DFT results

an isolated pair of neutral Cu and I atoms (lowest electronic state found, classical scattering by the repulsive part of the potential, I striking Cu at rest, by laboratory energy) was studied in scalar-relativistic r²SCAN (remark: not checked against measurements), where its nuclear stopping power per unit atomic number density at 300 eV equals 575 eV Å², its nuclear stopping power per unit atomic number density at 899 eV equals 1120 eV Å², its nuclear stopping power per unit atomic number density at 2997 eV equals 2100 eV Å² and its nuclear stopping power per unit atomic number density at 8991 eV equals 3330 eV Å². the Ru–W pair (neutral atoms, isolated) (lowest state found, repulsive part of V(R), classical collision of moving Ru with stationary W, lab-frame projectile energy) was studied in scalar-relativistic r²SCAN (remark: not checked against measurements), where its nuclear stopping power per unit atomic number density at 155 eV equals 332 eV Å², its nuclear stopping power per unit atomic number density at 465 eV equals 683 eV Å², its nuclear stopping power per unit atomic number density at 1550 eV equals 1370 eV Å² and its nuclear stopping power per unit atomic number density at 4649 eV equals 2330 eV Å². the He–Ar pair (neutral atoms, isolated) (lowest state found, repulsive part of V(R), classical collision of moving Ar with stationary He, lab-frame projectile energy) was studied in scalar-relativistic r²SCAN (remark: this method missed its lab check on noble gases' repulsion below 80 eV), where its nuclear stopping power per unit atomic number density at 1098 eV equals 232 eV Å², its nuclear stopping power per unit atomic number density at 3294 eV equals 308 eV Å², its nuclear stopping power per unit atomic number density at 10981 eV equals 346 eV Å² and its nuclear stopping power per unit atomic number density at 32942 eV equals 301 eV Å². the Be–Al pair (neutral atoms, isolated) (lowest state found, repulsive part of V(R), classical collision of moving Be with stationary Al, lab-frame projectile energy) was studied in scalar-relativistic r²SCAN (remark: not checked against measurements), where its nuclear stopping power per unit atomic number density at 133 eV equals 77.3 eV Å², its nuclear stopping power per unit atomic number density at 400 eV equals 110 eV Å², its nuclear stopping power per unit atomic number density at 1334 eV equals 133 eV Å² and its nuclear stopping power per unit atomic number density at 4002 eV equals 125 eV Å². the Mg–Tl pair (neutral atoms, isolated) (lowest state found, repulsive part of V(R), classical collision of moving Mg with stationary Tl, lab-frame projectile energy) was studied in scalar-relativistic r²SCAN (remark: not checked against measurements), where its nuclear stopping power per unit atomic number density at 112 eV equals 86.5 eV Å², its nuclear stopping power per unit atomic number density at 336 eV equals 158 eV Å², its nuclear stopping power per unit atomic number density at 1119 eV equals 268 eV Å² and its nuclear stopping power per unit atomic number density at 3357 eV equals 402 eV Å². an isolated pair of neutral O and Hf atoms (lowest electronic state found, classical scattering by the repulsive part of the potential, Hf striking O at rest, by laboratory energy) was studied in scalar-relativistic r²SCAN (remark: not checked against measurements), where its nuclear stopping power per unit atomic number density at 1216 eV equals 495 eV Å², its nuclear stopping power per unit atomic number density at 3647 eV equals 937 eV Å², its nuclear stopping power per unit atomic number density at 12156 eV equals 1650 eV Å² and its nuclear stopping power per unit atomic number density at 36469 eV equals 2410 eV Å². Within scalar-relativistic r²SCAN, the Hf–Ta pair (neutral atoms, isolated) (lowest state found, repulsive part of V(R), classical collision of moving Hf with stationary Ta, lab-frame projectile energy) (remark: not checked against measurements) is found to have a nuclear stopping power per unit atomic number density at 199 eV of 495 eV Å², a nuclear stopping power per unit atomic number density at 596 eV of 1010 eV Å², a nuclear stopping power per unit atomic number density at 1986 eV of 2060 eV Å² and a nuclear stopping power per unit atomic number density at 5959 eV of 3690 eV Å². Within scalar-relativistic r²SCAN, the Sn–Ba pair (neutral atoms, isolated) (lowest state found, repulsive part of V(R), classical collision of moving Sn with stationary Ba, lab-frame projectile energy) (remark: not checked against measurements) is found to have a nuclear stopping power per unit atomic number density at 186 eV of 566 eV Å², a nuclear stopping power per unit atomic number density at 559 eV of 1060 eV Å², a nuclear stopping power per unit atomic number density at 1864 eV of 1970 eV Å² and a nuclear stopping power per unit atomic number density at 5593 eV of 3150 eV Å². an isolated pair of neutral Mn and Au atoms (lowest electronic state found, classical scattering by the repulsive part of the potential, Au striking Mn at rest, by laboratory energy) was studied in scalar-relativistic r²SCAN (remark: not checked against measurements), where its nuclear stopping power per unit atomic number density at 459 eV equals 687 eV Å², its nuclear stopping power per unit atomic number density at 1376 eV equals 1310 eV Å², its nuclear stopping power per unit atomic number density at 4585 eV equals 2490 eV Å² and its nuclear stopping power per unit atomic number density at 13756 eV equals 4130 eV Å². an isolated pair of neutral Cr and Se atoms (lowest electronic state found, classical scattering by the repulsive part of the potential, Cr striking Se at rest, by laboratory energy) was studied in scalar-relativistic r²SCAN (remark: not checked against measurements), where its nuclear stopping power per unit atomic number density at 166 eV equals 303 eV Å², its nuclear stopping power per unit atomic number density at 498 eV equals 560 eV Å², its nuclear stopping power per unit atomic number density at 1658 eV equals 957 eV Å² and its nuclear stopping power per unit atomic number density at 4975 eV equals 1430 eV Å². Within scalar-relativistic r²SCAN, an isolated pair of neutral Cr and Cu atoms (lowest electronic state found, classical scattering by the repulsive part of the potential, Cu striking Cr at rest, by laboratory energy) (remark: not checked against measurements) is found to have a nuclear stopping power per unit atomic number density at 222 eV of 356 eV Å², a nuclear stopping power per unit atomic number density at 667 eV of 649 eV Å², a nuclear stopping power per unit atomic number density at 2222 eV of 1150 eV Å² and a nuclear stopping power per unit atomic number density at 6666 eV of 1820 eV Å². the O–Kr pair (neutral atoms, isolated) (lowest state found, repulsive part of V(R), classical collision of moving O with stationary Kr, lab-frame projectile energy) was studied in scalar-relativistic r²SCAN (remark: not checked against measurements), where its nuclear stopping power per unit atomic number density at 119 eV equals 83.0 eV Å², its nuclear stopping power per unit atomic number density at 357 eV equals 151 eV Å², its nuclear stopping power per unit atomic number density at 1191 eV equals 238 eV Å² and its nuclear stopping power per unit atomic number density at 3573 eV equals 316 eV Å². Within scalar-relativistic r²SCAN, an isolated pair of neutral C and Sn atoms (lowest electronic state found, classical scattering by the repulsive part of the potential, Sn striking C at rest, by laboratory energy) (remark: not checked against measurements) is found to have a nuclear stopping power per unit atomic number density at 1088 eV of 494 eV Å², a nuclear stopping power per unit atomic number density at 3265 eV of 851 eV Å², a nuclear stopping power per unit atomic number density at 10883 eV of 1380 eV Å² and a nuclear stopping power per unit atomic number density at 32650 eV of 1800 eV Å². Within scalar-relativistic r²SCAN, the C–Cu pair (neutral atoms, isolated) (lowest state found, repulsive part of V(R), classical collision of moving Cu with stationary C, lab-frame projectile energy) (remark: not checked against measurements) is found to have a nuclear stopping power per unit atomic number density at 629 eV of 314 eV Å², a nuclear stopping power per unit atomic number density at 1887 eV of 543 eV Å², a nuclear stopping power per unit atomic number density at 6291 eV of 873 eV Å² and a nuclear stopping power per unit atomic number density at 18872 eV of 1080 eV Å². an isolated pair of neutral Ca and Rb atoms (lowest electronic state found, classical scattering by the repulsive part of the potential, Ca striking Rb at rest, by laboratory energy) was studied in scalar-relativistic r²SCAN (remark: not checked against measurements), where its nuclear stopping power per unit atomic number density at 147 eV equals 287 eV Å², its nuclear stopping power per unit atomic number density at 441 eV equals 492 eV Å², its nuclear stopping power per unit atomic number density at 1469 eV equals 791 eV Å² and its nuclear stopping power per unit atomic number density at 4407 eV equals 1140 eV Å². Within scalar-relativistic r²SCAN, the F–Sc pair (neutral atoms, isolated) (lowest state found, repulsive part of V(R), classical collision of moving Sc with stationary F, lab-frame projectile energy) (remark: not checked against measurements) is found to have a nuclear stopping power per unit atomic number density at 337 eV of 307 eV Å², a nuclear stopping power per unit atomic number density at 1010 eV of 534 eV Å², a nuclear stopping power per unit atomic number density at 3366 eV of 860 eV Å² and a nuclear stopping power per unit atomic number density at 10099 eV of 1050 eV Å². Within scalar-relativistic r²SCAN, an isolated pair of neutral Mn and W atoms (lowest electronic state found, classical scattering by the repulsive part of the potential, W striking Mn at rest, by laboratory energy) (remark: not checked against measurements) is found to have a nuclear stopping power per unit atomic number density at 435 eV of 586 eV Å², a nuclear stopping power per unit atomic number density at 1304 eV of 1180 eV Å², a nuclear stopping power per unit atomic number density at 4346 eV of 2340 eV Å² and a nuclear stopping power per unit atomic number density at 13039 eV of 3880 eV Å². the Ne–Cs pair (neutral atoms, isolated) (lowest state found, repulsive part of V(R), classical collision of moving Cs with stationary Ne, lab-frame projectile energy) was studied in scalar-relativistic r²SCAN (remark: not checked against measurements), where its nuclear stopping power per unit atomic number density at 759 eV equals 628 eV Å², its nuclear stopping power per unit atomic number density at 2276 eV equals 1120 eV Å² and its nuclear stopping power per unit atomic number density at 7586 eV equals 1860 eV Å². Within scalar-relativistic r²SCAN, the Ar–Cr pair (neutral atoms, isolated) (lowest state found, repulsive part of V(R), classical collision of moving Ar with stationary Cr, lab-frame projectile energy) (remark: not checked against measurements) is found to have a nuclear stopping power per unit atomic number density at 177 eV of 287 eV Å², a nuclear stopping power per unit atomic number density at 530 eV of 491 eV Å², a nuclear stopping power per unit atomic number density at 1768 eV of 819 eV Å² and a nuclear stopping power per unit atomic number density at 5305 eV of 1140 eV Å². the Zr–Pd pair (neutral atoms, isolated) (lowest state found, repulsive part of V(R), classical collision of moving Pd with stationary Zr, lab-frame projectile energy) was studied in scalar-relativistic r²SCAN (remark: not checked against measurements), where its nuclear stopping power per unit atomic number density at 217 eV equals 492 eV Å², its nuclear stopping power per unit atomic number density at 650 eV equals 978 eV Å², its nuclear stopping power per unit atomic number density at 2167 eV equals 1910 eV Å² and its nuclear stopping power per unit atomic number density at 6500 eV equals 3040 eV Å². the Ni–Pd pair (neutral atoms, isolated) (lowest state found, repulsive part of V(R), classical collision of moving Ni with stationary Pd, lab-frame projectile energy) was studied in scalar-relativistic r²SCAN (remark: not checked against measurements), where its nuclear stopping power per unit atomic number density at 155 eV equals 282 eV Å², its nuclear stopping power per unit atomic number density at 465 eV equals 536 eV Å², its nuclear stopping power per unit atomic number density at 1552 eV equals 996 eV Å² and its nuclear stopping power per unit atomic number density at 4655 eV equals 1640 eV Å². Within scalar-relativistic r²SCAN, the Be–Tc pair (neutral atoms, isolated) (lowest state found, repulsive part of V(R), classical collision of moving Tc with stationary Be, lab-frame projectile energy) (remark: not checked against measurements) is found to have a nuclear stopping power per unit atomic number density at 1186 eV of 398 eV Å², a nuclear stopping power per unit atomic number density at 3559 eV of 656 eV Å², a nuclear stopping power per unit atomic number density at 11864 eV of 977 eV Å² and a nuclear stopping power per unit atomic number density at 35592 eV of 1210 eV Å². an isolated pair of neutral Kr and Au atoms (lowest electronic state found, classical scattering by the repulsive part of the potential, Au striking Kr at rest, by laboratory energy) was studied in scalar-relativistic r²SCAN (remark: not checked against measurements), where its nuclear stopping power per unit atomic number density at 335 eV equals 716 eV Å², its nuclear stopping power per unit atomic number density at 1005 eV equals 1400 eV Å², its nuclear stopping power per unit atomic number density at 3350 eV equals 2680 eV Å² and its nuclear stopping power per unit atomic number density at 10051 eV equals 4410 eV Å². the Br–Re pair (neutral atoms, isolated) (lowest state found, repulsive part of V(R), classical collision of moving Br with stationary Re, lab-frame projectile energy) was studied in scalar-relativistic r²SCAN (remark: not checked against measurements), where its nuclear stopping power per unit atomic number density at 143 eV equals 293 eV Å², its nuclear stopping power per unit atomic number density at 429 eV equals 570 eV Å², its nuclear stopping power per unit atomic number density at 1429 eV equals 1070 eV Å² and its nuclear stopping power per unit atomic number density at 4287 eV equals 1780 eV Å².